{"compound": "Au₂Sn intermetallic", "space_group": "P3̄m1", "system": "(011̄1) face", "method": "r²SCAN+rVV10", "surface energy per unit area [J m-2]": 0.63}